{"formula": "Rh", "sg": "Fm-3m", "case": "free-standing 0.76 nm thick (100) film, 4 atomic layers, with 6.9 F atoms/nm² adsorbed in an ordered layer on the top face, 300 K, current along [011]", "xc": "RPBE on rescaled r2SCAN geometries", "remark": "not checked against measurements; functionals differ widely on its moments", "width-normalised Sharvin conductance G_Sh/W [G₀/nm]": 13.8, "ballistic electrical conductance divided by cross-section area [×10¹⁵ S/m²]": 1.39, "ballistic conductance per unit area relative to bulk": 0.613, "(σ/τ)/(σ/τ)_bulk at equal constant τ": 0.370, "ballistic conductance normalised by that of the bare film for the same transport direction": 0.689}
{"formula": "RuAl", "sg": "Pm-3m", "case": "isolated 0.43 nm thick (111) slab, 5-atomic-layer slab, Al termination on both surfaces, 300 K, current ∥ [1-21]", "xc": "RPBE on rescaled r2SCAN geometries", "remark": "not checked against measurements; functionals differ widely on its moments", "Sharvin conductance per unit width with E_F shifted by -0.2 eV [G₀/nm]": 4.46, "Sharvin conductance per unit width with E_F shifted by -0.1 eV [G₀/nm]": 4.06, "Sharvin conductance per unit width with E_F shifted by +0.1 eV [G₀/nm]": 5.27, "Sharvin conductance per unit width with E_F shifted by +0.2 eV [G₀/nm]": 5.61}
{"formula": "IrAl", "sg": "Pm-3m", "case": "isolated 0.64 nm thick (110) slab, 3-atomic-layer slab, ordered F adsorption on the top side at a coverage of 7.9 × 10¹⁴ atoms/cm², conduction along [1-10] at 300 K", "xc": "RPBE on rescaled r2SCAN geometries", "remark": "not checked against measurements", "width-normalised Sharvin conductance G_Sh/W [G₀/nm]": 3.68, "ballistic electrical conductance divided by cross-section area [×10¹⁵ S/m²]": 0.443, "ballistic conductance per unit area relative to bulk": 1.38, "(σ/τ)/(σ/τ)_bulk at equal constant τ": 0.853, "ballistic conductance normalised by that of the bare film for the same transport direction": 0.518}
{"formula": "Ru", "sg": "P63/mmc", "case": "isolated 1.88 nm thick (10-10) slab, 16-atomic-layer slab, Ru termination on both sides, each cut 0.78 Å above the adjacent layer, 300 K, current ∥ [0001]", "xc": "RPBE on rescaled r2SCAN geometries", "remark": "not checked against measurements; functionals differ widely on its moments", "Sharvin conductance per unit width with E_F shifted by -0.2 eV [G₀/nm]": 29.1, "Sharvin conductance per unit width with E_F shifted by -0.1 eV [G₀/nm]": 27.9, "Sharvin conductance per unit width with E_F shifted by +0.1 eV [G₀/nm]": 25.7, "Sharvin conductance per unit width with E_F shifted by +0.2 eV [G₀/nm]": 27.5}
{"formula": "MoSi2", "sg": "I4/mmm", "case": "isolated 1.13 nm thick (110) slab, 5-atomic-layer slab, ordered O adsorption on the top side at a coverage of 5.6 × 10¹⁴ atoms/cm², conduction along [1-10] at 300 K", "xc": "PBEsol on rescaled r2SCAN geometries", "remark": "not checked against measurements", "Sharvin conductance per unit width with E_F shifted by -0.2 eV [G₀/nm]": 3.40, "Sharvin conductance per unit width with E_F shifted by -0.1 eV [G₀/nm]": 2.93, "Sharvin conductance per unit width with E_F shifted by +0.1 eV [G₀/nm]": 6.12, "Sharvin conductance per unit width with E_F shifted by +0.2 eV [G₀/nm]": 6.01}
{"formula": "Mo3Al", "sg": "Pm-3n", "case": "isolated 0.46 nm thick (111) slab, 7-atomic-layer slab, Al termination on both surfaces, 300 K, current ∥ [1-21]", "xc": "r²SCAN", "remark": "not checked against measurements", "Sharvin conductance per unit width with E_F shifted by -0.2 eV [G₀/nm]": 1.01, "Sharvin conductance per unit width with E_F shifted by -0.1 eV [G₀/nm]": 2.17, "Sharvin conductance per unit width with E_F shifted by +0.1 eV [G₀/nm]": 2.35, "Sharvin conductance per unit width with E_F shifted by +0.2 eV [G₀/nm]": 2.15}
{"formula": "TiSi", "sg": "Pnma", "case": "isolated 0.65 nm thick (100) slab, slab of 8 atomic planes cleaved to leave Ti 0.86 Å above the underlying Si plane on each face, conduction along [010] at 300 K", "xc": "RPBE on rescaled r2SCAN geometries", "remark": "not checked against measurements; very sensitive to the Fermi level", "Sharvin conductance per unit width with E_F shifted by -0.2 eV [G₀/nm]": 4.59, "Sharvin conductance per unit width with E_F shifted by -0.1 eV [G₀/nm]": 2.16, "Sharvin conductance per unit width with E_F shifted by +0.1 eV [G₀/nm]": 3.32, "Sharvin conductance per unit width with E_F shifted by +0.2 eV [G₀/nm]": 5.30}
{"formula": "Mo2N", "sg": "I41/amd", "case": "free-standing 0.64 nm thick (100) film, 3 atomic layers, 300 K, current along [001]", "xc": "PBEsol + non-self-consistent spin-orbit coupling on rescaled r2SCAN geometries", "remark": "not checked against measurements", "width-normalised Sharvin conductance G_Sh/W [G₀/nm]": 4.85, "ballistic electrical conductance divided by cross-section area [×10¹⁵ S/m²]": 0.593, "ballistic conductance per unit area relative to bulk": 0.675, "(σ/τ)/(σ/τ)_bulk at equal constant τ": 0.404}
{"formula": "MoP", "sg": "P-6m2", "case": "isolated 0.84 nm thick (10-10) slab, asymmetric slab of 6 atomic layers, ordered F adlayer of 9.7 atoms/nm² on the P-terminated top surface, T = 300 K, transport along [0001]", "xc": "RPBE on rescaled r2SCAN geometries", "remark": "not checked against measurements", "width-normalised Sharvin conductance G_Sh/W [G₀/nm]": 8.16, "ballistic electrical conductance divided by cross-section area [×10¹⁵ S/m²]": 0.747, "ballistic conductance per unit area relative to bulk": 1.01, "(σ/τ)/(σ/τ)_bulk at equal constant τ": 0.552, "ballistic conductance normalised by that of the bare film for the same transport direction": 0.988}
{"formula": "CoSi2", "sg": "Fm-3m", "case": "isolated 1.74 nm thick (111) slab, 17 atomic planes thick, silicon outermost on each side, initially 1.53 Å from the silicon plane beneath, conduction along [10-1] at 300 K", "xc": "RPBE on rescaled r2SCAN geometries", "remark": "not checked against measurements", "width-normalised Sharvin conductance G_Sh/W [G₀/nm]": 15.8, "ballistic electrical conductance divided by cross-section area [×10¹⁵ S/m²]": 0.694, "ballistic conductance per unit area relative to bulk": 0.887, "(σ/τ)/(σ/τ)_bulk at equal constant τ": 0.767}
{"formula": "Ir", "sg": "Fm-3m", "case": "free-standing 1.11 nm thick (111) film, 5 atomic layers, with 7.8 H atoms/nm² adsorbed in an ordered layer on the top face, 300 K, current along [1-21]", "xc": "r²SCAN", "remark": "not checked against measurements", "Sharvin conductance per unit width with E_F shifted by -0.2 eV [G₀/nm]": 22.1, "Sharvin conductance per unit width with E_F shifted by -0.1 eV [G₀/nm]": 21.8, "Sharvin conductance per unit width with E_F shifted by +0.1 eV [G₀/nm]": 20.4, "Sharvin conductance per unit width with E_F shifted by +0.2 eV [G₀/nm]": 20.8}
{"formula": "TiSi2", "sg": "Fddd", "case": "isolated 0.64 nm thick (001) slab, a < b < c setting, 3 atomic layers thick, ordered O adlayer on the top surface at 5.1 atoms/nm², T = 300 K, transport along [100]", "xc": "PBEsol on rescaled r2SCAN geometries", "remark": "not checked against measurements", "Sharvin conductance per unit width with E_F shifted by -0.2 eV [G₀/nm]": 2.90, "Sharvin conductance per unit width with E_F shifted by -0.1 eV [G₀/nm]": 2.64, "Sharvin conductance per unit width with E_F shifted by +0.1 eV [G₀/nm]": 2.95, "Sharvin conductance per unit width with E_F shifted by +0.2 eV [G₀/nm]": 3.80}
{"formula": "Cu", "sg": "Fm-3m", "case": "isolated 0.72 nm thick (100) slab, 4-atomic-layer slab, ordered O adsorption on the top side at a coverage of 7.8 × 10¹⁴ atoms/cm², conduction along [011] at 300 K", "xc": "RPBE on rescaled r2SCAN geometries", "remark": "not checked against measurements", "Sharvin conductance per unit width with E_F shifted by -0.2 eV [G₀/nm]": 6.30, "Sharvin conductance per unit width with E_F shifted by -0.1 eV [G₀/nm]": 6.69, "Sharvin conductance per unit width with E_F shifted by +0.1 eV [G₀/nm]": 8.03, "Sharvin conductance per unit width with E_F shifted by +0.2 eV [G₀/nm]": 8.50}
{"formula": "NiSi", "sg": "Pnma", "case": "isolated 0.67 nm thick (010) slab, 4-atomic-layer slab, ordered O adsorption on the top side at a coverage of 3.5 × 10¹⁴ atoms/cm², conduction along [100] at 300 K", "xc": "RPBE on rescaled r2SCAN geometries", "remark": "not checked against measurements", "width-normalised Sharvin conductance G_Sh/W [G₀/nm]": 3.58, "ballistic electrical conductance divided by cross-section area [×10¹⁵ S/m²]": 0.409, "ballistic conductance per unit area relative to bulk": 0.642, "(σ/τ)/(σ/τ)_bulk at equal constant τ": 0.314, "ballistic conductance normalised by that of the bare film for the same transport direction": 0.627}
{"formula": "NiAl", "sg": "Pm-3m", "case": "isolated 0.72 nm thick (100) slab, 5 atomic layers thick, Al-terminated top and bottom, top side covered with 6.1 ordered Cl adatoms per nm², current in the [010] direction at 300 K", "xc": "r²SCAN", "remark": "not checked against measurements", "Sharvin conductance per unit width with E_F shifted by -0.2 eV [G₀/nm]": 8.67, "Sharvin conductance per unit width with E_F shifted by -0.1 eV [G₀/nm]": 7.71, "Sharvin conductance per unit width with E_F shifted by +0.1 eV [G₀/nm]": 8.06, "Sharvin conductance per unit width with E_F shifted by +0.2 eV [G₀/nm]": 8.58}
{"formula": "Mo", "sg": "Im-3m", "case": "isolated 0.63 nm thick (100) slab, 4 ML, T = 300 K, I ∥ [011]", "xc": "PBEsol on rescaled r2SCAN geometries", "remark": "not checked against measurements; functionals differ widely on its moments", "Sharvin conductance per unit width with E_F shifted by -0.2 eV [G₀/nm]": 11.1, "Sharvin conductance per unit width with E_F shifted by -0.1 eV [G₀/nm]": 11.7, "Sharvin conductance per unit width with E_F shifted by +0.1 eV [G₀/nm]": 8.21, "Sharvin conductance per unit width with E_F shifted by +0.2 eV [G₀/nm]": 7.41}
{"formula": "NbP", "sg": "I41md", "case": "isolated 0.5 nm thick (100) slab, 3 ML, T = 300 K, I ∥ [001]", "xc": "r²SCAN", "remark": "not checked against measurements; magnetic here, unlike the bulk, perhaps spuriously; functionals differ widely on its moments", "Sharvin conductance per unit width with E_F shifted by -0.2 eV [G₀/nm]": 1.59, "Sharvin conductance per unit width with E_F shifted by -0.1 eV [G₀/nm]": 1.58, "Sharvin conductance per unit width with E_F shifted by +0.1 eV [G₀/nm]": 1.06, "Sharvin conductance per unit width with E_F shifted by +0.2 eV [G₀/nm]": 1.19}
{"formula": "Al3Sc", "sg": "Pm-3m", "case": "isolated 0.72 nm thick (110) slab, 5 atomic layers thick, Al-terminated top and bottom, top side covered with 4.2 ordered Cl adatoms per nm², current in the [001] direction at 300 K", "xc": "PBEsol on rescaled r2SCAN geometries", "remark": "not checked against measurements", "width-normalised Sharvin conductance G_Sh/W [G₀/nm]": 6.06, "ballistic electrical conductance divided by cross-section area [×10¹⁵ S/m²]": 0.652, "ballistic conductance per unit area relative to bulk": 1.12, "(σ/τ)/(σ/τ)_bulk at equal constant τ": 0.808, "ballistic conductance normalised by that of the bare film for the same transport direction": 0.800}
{"formula": "ZrN", "sg": "Fm-3m", "case": "free-standing 0.46 nm thick (100) film, 2 atomic layers, 300 K, current along [001]", "xc": "PBEsol on rescaled r2SCAN geometries", "remark": "not checked against measurements", "width-normalised Sharvin conductance G_Sh/W [G₀/nm]": 7.34, "ballistic electrical conductance divided by cross-section area [×10¹⁵ S/m²]": 1.25, "ballistic conductance per unit area relative to bulk": 1.18, "(σ/τ)/(σ/τ)_bulk at equal constant τ": 0.920}
{"formula": "RhAl", "sg": "Pm-3m", "case": "free-standing 1.05 nm thick (110) film, 5 atomic layers, 300 K, current along [001]", "xc": "PBEsol + non-self-consistent spin-orbit coupling on rescaled r2SCAN geometries", "remark": "not checked against measurements", "width-normalised Sharvin conductance G_Sh/W [G₀/nm]": 9.14, "ballistic electrical conductance divided by cross-section area [×10¹⁵ S/m²]": 0.674, "ballistic conductance per unit area relative to bulk": 1.41, "(σ/τ)/(σ/τ)_bulk at equal constant τ": 1.22}
{"formula": "CoAl", "sg": "Pm-3m", "case": "free-standing 0.8 nm thick (110) film, 4 atomic layers, with 8.9 O atoms/nm² adsorbed in an ordered layer on the top face, 300 K, current along [001]", "xc": "RPBE on rescaled PBEsol geometries", "remark": "not checked against measurements", "width-normalised Sharvin conductance G_Sh/W [G₀/nm]": 10.1, "ballistic electrical conductance divided by cross-section area [×10¹⁵ S/m²]": 0.961, "ballistic conductance per unit area relative to bulk": 2.06, "(σ/τ)/(σ/τ)_bulk at equal constant τ": 1.40, "ballistic conductance normalised by that of the bare film for the same transport direction": 1.09}
{"formula": "TaAs", "sg": "I41md", "case": "isolated 1.76 nm thick (001) slab, 12-atomic-layer slab, asymmetrically terminated, topmost layer Ta, 300 K, J ∥ lower-σ in-plane <100> axis", "xc": "PBEsol on rescaled r2SCAN geometries", "remark": "not checked against measurements", "width-normalised Sharvin conductance G_Sh/W [G₀/nm]": 7.65, "ballistic electrical conductance divided by cross-section area [×10¹⁵ S/m²]": 0.339, "ballistic conductance per unit area relative to bulk": 8.37, "(σ/τ)/(σ/τ)_bulk at equal constant τ": 5.42, "majority-spin fraction of the ballistic conductance [%]": 54}
{"formula": "Au", "sg": "Fm-3m", "case": "isolated 1.24 nm thick (100) slab, 6 ML, T = 300 K, I ∥ [001]", "xc": "PBEsol + non-self-consistent spin-orbit coupling on rescaled r2SCAN geometries", "remark": "not checked against measurements", "width-normalised Sharvin conductance G_Sh/W [G₀/nm]": 12.3, "ballistic electrical conductance divided by cross-section area [×10¹⁵ S/m²]": 0.775, "ballistic conductance per unit area relative to bulk": 0.877, "(σ/τ)/(σ/τ)_bulk at equal constant τ": 0.834}
{"formula": "IrSi", "sg": "Pnma", "case": "isolated 0.55 nm thick (100) slab, slab of 6 atomic planes cleaved to leave Si 1.00 Å above the underlying Ir plane on each face, conduction along [001] at 300 K", "xc": "PBEsol on rescaled r2SCAN geometries", "remark": "not checked against measurements", "Sharvin conductance per unit width with E_F shifted by -0.2 eV [G₀/nm]": 6.26, "Sharvin conductance per unit width with E_F shifted by -0.1 eV [G₀/nm]": 4.06, "Sharvin conductance per unit width with E_F shifted by +0.1 eV [G₀/nm]": 3.87, "Sharvin conductance per unit width with E_F shifted by +0.2 eV [G₀/nm]": 6.39}